First-principles data

Crystal, Symmetry, Theory, Principal EFG component V_zz at the Pb site [×10²¹ V/m²], EFG asymmetry parameter η at the Pb site
C10H8O6Pb, C2/c, r2SCAN+rVV10, -34.3, 0.61